Simulation summary

With WC, we obtain for monoclinic Mg2Au9 in C2/m, monoclinic an electronic density of states near the Fermi level (within about 0.4 eV) of 0.247 states/eV per atom.

With HISS, we obtain for In substituting for Ge in Ru4GeSi3 in P4/mmm (1 in 4) an electronic density of states near the Fermi level (within about 0.4 eV) of 0.125 states/eV per atom.

Calculations on Rh substituting for Ir (next to 12 Ir) in Ir3Cu in P4/mmm (16.7% Rh) with r2SCAN yield an electronic density of states near the Fermi level (within about 0.4 eV) of 0.879 states/eV per atom.

Calculations on a tellurium dopant on a selenium site (TeSe) (site 3 of 5) in monoclinic NbMo3S3Se5 in Cm, monoclinic (sublattice concentration 1/10) with r²SCAN+D3(BJ) yield an electronic density of states near the Fermi level (within about 0.4 eV) of 0.325 states/eV per atom.

With r2SCAN, we obtain for monoclinic Ru2Cu3Al5 in C2/m, monoclinic an electronic density of states near the Fermi level (within about 0.4 eV) of 0.296 states/eV per atom.

With r²SCAN+D3(BJ), we obtain for a neutral oxygen vacancy (VO) (next to 2 Hf and 1 Ti) in monoclinic Hf2WTiO8 in C2, monoclinic (calculated in a cell of 36 atoms) an electronic density of states near the Fermi level (within about 0.4 eV) of 0.227 states/eV per atom, a spin polarisation of the electronic states near the Fermi level of 79.84 %, a M_tot per cell of 5.948 Bohr magnetons and a largest on-site spin moment of 0.697 Bohr magnetons.

Calculations on an arsenic dopant on an antimony site (AsSb) in hexagonal Y5Sb3 in P63/mcm, hexagonal (sublattice concentration 1/12) with OFR2 yield an electronic density of states near the Fermi level (within about 0.4 eV) of 0.764 states/eV per atom.

With HSE06, we obtain for neutral hydrogen at an interstitial site (H_i) in tetragonal ordered Zr0.875Ti0.125N in P4/mmm, tetragonal (calculated in a cell of 32 atoms) an electronic density of states near the Fermi level (within about 0.4 eV) of 0.278 states/eV per atom.

With HSE06, we obtain for monoclinic FeCo8 in C2/m, monoclinic an electronic density of states near the Fermi level (within about 0.4 eV) of 0.333 states/eV per atom, a spin polarisation of the electronic states near the Fermi level of -41.98 % and a largest on-site spin moment of 3.278 Bohr magnetons.

With rVV10, we obtain for a neutral Se vacancy (site 8 of 10) in Ta2Nb2MoSe10 in R3m (45-atom cell) an electronic density of states near the Fermi level (within about 0.4 eV) of 0.574 states/eV per atom.

Calculations on Zn substituting for Al (site 1 of 2) in MgFeRh4Al2 in P4/mmm (1 in 8) with r2SCAN yield an electronic density of states near the Fermi level (within about 0.4 eV) of 0.254 states/eV per atom, a spin polarisation of the electronic states near the Fermi level of 5.80 %, a M_tot per cell of 17.76 Bohr magnetons and a largest on-site spin moment of 3.436 Bohr magnetons.

Calculations on Re substituting for Mo (8-fold site) in Mo5Ge3C in P63/mcm (1 in 20) with HSE06 yield an electronic density of states near the Fermi level (within about 0.4 eV) of 0.500 states/eV per atom.

Calculations on N substituting for O (site 6 of 7) in BaMn3O6 in C2/m (1 in 24) with r2SCAN (remark: not the ground state) yield an electronic density of states near the Fermi level (within about 0.4 eV) of 0.116 states/eV per atom, a spin polarisation of the electronic states near the Fermi level of 97.74 %, a M_tot per cell of 43 Bohr magnetons and a largest on-site spin moment of 3.393 Bohr magnetons.

Calculations on BaRu2Sb2 in Fmmm with TM yield an electronic density of states near the Fermi level (within about 0.4 eV) of 0.457 states/eV per atom.

Calculations on a nickel dopant on a germanium site (NiGe) in cubic Zr4Co7Ge6 in Im-3m, cubic (sublattice concentration 1/12) with r2SCAN yield an electronic density of states near the Fermi level (within about 0.4 eV) of 0.490 states/eV per atom.

Calculations on a neutral Pd vacancy in MgPdGa in P-6m2 (36-atom cell) with r2SCAN yield an electronic density of states near the Fermi level (within about 0.4 eV) of 0.324 states/eV per atom.

With LDA, we obtain for an aluminum dopant on a magnesium site (AlMg) (12-fold site) in tetragonal Mg2Ge in P4/nmm, tetragonal (sublattice concentration 1/16) an electronic density of states near the Fermi level (within about 0.4 eV) of 0.266 states/eV per atom.

Calculations on a nickel dopant on a cobalt site (NiCo) in rhombohedral CoCuF6 in R-3, rhombohedral (sublattice concentration 1/4) with r²SCAN+rVV10 (remark: doubtful: the cells may differ in a second way, such as a distortion that only some of them made, so their differences needn't come from the stated change) yield an electronic density of states near the Fermi level (within about 0.4 eV) of 0.222 states/eV per atom and a spin polarisation of the electronic states near the Fermi level of -69.53 %.

Calculations on Zr6MnBi2 in P-62m with WC yield an electronic density of states near the Fermi level (within about 0.4 eV) of 0.956 states/eV per atom, a spin polarisation of the electronic states near the Fermi level of -0.08 % and a largest on-site spin moment of 0.777 Bohr magnetons.

With r²SCAN+D3(BJ), we obtain for triclinic ordered MoSe1.5Te0.5 in P-1, triclinic an electronic density of states near the Fermi level (within about 0.4 eV) of 0.269 states/eV per atom.

Calculations on a phosphorus dopant on a carbon site (PC) in triclinic Zr4CN3 in P-1, triclinic (sublattice concentration 1/4) with HSE06 yield an electronic density of states near the Fermi level (within about 0.4 eV) of 0.260 states/eV per atom.

With r²SCAN+rVV10, we obtain for a neutral iron vacancy (VFe) in tetragonal Hf2FeIr in P4/mmm, tetragonal (calculated in a cell of 32 atoms) an electronic density of states near the Fermi level (within about 0.4 eV) of 0.544 states/eV per atom, a spin polarisation of the electronic states near the Fermi level of 18.49 %, a M_tot per cell of 5.528 Bohr magnetons and a largest on-site spin moment of 1.641 Bohr magnetons.

Calculations on Mo substituting for Ni in δ-Al3Ni2 in P-3m1 (1 in 12) with mBEEF yield an electronic density of states near the Fermi level (within about 0.4 eV) of 0.373 states/eV per atom.

With PBEsol, we obtain for a neutral Ti-on-Al antisite (site 1 of 3) in Ti2Cu3Al3 in Pmmm (32-atom cell) (remark: doubtful: the average over energy may be far from the value at the Fermi level itself, and can even change the other way) an electronic density of states near the Fermi level (within about 0.4 eV) of 0.766 states/eV per atom.

With r2SCAN, we obtain for a neutral cobalt antisite on the iridium site (CoIr) (site 1 of 3) in orthorhombic Ir5Co3 in Cmmm, orthorhombic (calculated in a cell of 32 atoms) an electronic density of states near the Fermi level (within about 0.4 eV) of 1.131 states/eV per atom, a spin polarisation of the electronic states near the Fermi level of -18.35 %, a M_tot per cell of 32.23 Bohr magnetons and a largest on-site spin moment of 2.056 Bohr magnetons.

Calculations on β-Pt2Si with sX-LDA yield an electronic density of states near the Fermi level (within about 0.4 eV) of 0.173 states/eV per atom.

With PBEsol, we obtain for a phosphorus dopant on a carbon site (PC) (site 2 of 2) in rhombohedral TiNbC in R3m, rhombohedral (sublattice concentration 1/8) an electronic density of states near the Fermi level (within about 0.4 eV) of 0.664 states/eV per atom.

With r2SCAN, we obtain for a niobium dopant on a zirconium site (NbZr) (site 1 of 2) in hexagonal Zr4ZnGaC2 in P-6m2, hexagonal (sublattice concentration 1/16) an electronic density of states near the Fermi level (within about 0.4 eV) of 0.503 states/eV per atom.

With optPBE-vdW, we obtain for Bi substituting for As (site 1 of 2) in Sc4As3Te in P63/mmc (4.17% Bi) an electronic density of states near the Fermi level (within about 0.4 eV) of 0.326 states/eV per atom.

Calculations on tetragonal Ca2PdZn4Si3 in P-4m2, tetragonal with MS-B86bl yield an electronic density of states near the Fermi level (within about 0.4 eV) of 0.307 states/eV per atom.

With HSEsol, we obtain for a neutral nickel antisite on the niobium site (NiNb) in orthorhombic Nb2NiSi2 in Immm, orthorhombic (calculated in a cell of 35 atoms) an electronic density of states near the Fermi level (within about 0.4 eV) of 0.278 states/eV per atom.

Calculations on tetragonal ScTiO in P4/nmm, tetragonal with revTPSS yield an electronic density of states near the Fermi level (within about 0.4 eV) of 0.820 states/eV per atom.